Simulation summary

Pb2Mg3SnS6 [P3m1] was studied in GGA-PBEsol (remark: without LO-TO splitting), where its highest Γ-point phonon frequency equals 332 cm^-1.
Within MACE-MPA-0 (machine-learned potential), the Rb-K-Sn-Bi compound Rb2K2SnBi2 [R-3m, rhombohedral] (remark: without LO-TO splitting) is found to have a highest Γ-point phonon frequency of 175 cm^-1.
KBaSrO6At [F-43m, cubic] was studied in GGA-PBEsol (remark: without LO-TO splitting), where its highest Γ-point phonon frequency equals 707 cm^-1.
Within r2SCAN meta-GGA, the iridium aluminum fluoride IrAlF6 [R-3, rhombohedral] (remark: without LO-TO splitting) is found to have a highest Γ-point phonon frequency of 675 cm^-1.
RbCd4P2As [R-3m, rhombohedral] was studied in PET-OMat-S (machine-learned potential) (remark: without LO-TO splitting), where its highest Γ-point phonon frequency equals 254 cm^-1.
Within r2SCAN+D3(BJ), XeC2O4F2 [C2/m, monoclinic] (at a pressure of 1 GPa) (remark: without LO-TO splitting) is found to have a highest Γ-point phonon frequency of 2382 cm^-1.
Within PET-OMat-S (machine-learned potential), alpha-MnSO4 (-3.6% (001) biaxial strain, out-of-plane dimension fixed) (remark: without LO-TO splitting) is found to have a highest Γ-point phonon frequency of 1195 cm^-1.
Zn3Be2S4Se [I-4m2, tetragonal] was studied in SevenNet-l3i5+D3(BJ) (machine-learned potential) (remark: without LO-TO splitting), where its highest Γ-point phonon frequency equals 606 cm^-1.